First-principles data

## Zr3CoIr2Ga2Al in No. 38
r2SCAN results
nearest neighbours (Co–Al): 2.49 Å
nearest neighbours (Co–Ga): 2.51 Å
nearest neighbours (Ir–Al): 2.69 Å
nearest neighbours (Zr–Ir): 2.76 Å

## Ca3PdZn2 in No. 62
r2SCAN results
nearest neighbours (Pd–Zn): 2.58 Å
nearest neighbours (Ca–Pd): 3.00 Å